Calculated properties

Q: What does transition-state theory on ωB97M-V//r2SCAN+rVV10 give for the reaction Ru(PhEt)(Et-chd) → Ru(PhEt)* + Et-chd (Ru(PhEt)(Et-chd) = (1-ethyl-1,4-cyclohexadiene)(ethylbenzene)ruthenium) at a full inhibitor layer of (dimethylamino)trimethylsilane (bound by SiMe3(NMe2) + H* → SiC3H9* + C2H7N; 2.8 per nm²), less one molecule per cell, on amorphous SiO2 with 4.1 OH per nm² (1.45 nm² cell, gas at 10 Pa) (remark: not checked against measurements; from a constrained structure, not a true saddle; one patch of a glass that a learned potential made; the constraint may raise the top; the slab has a lower form; the top is only rough; with estimated vibrations)?
A: The common logarithm of the forward reaction rate coefficient (per second, from the adsorbed state) at 250 °C is -16.0.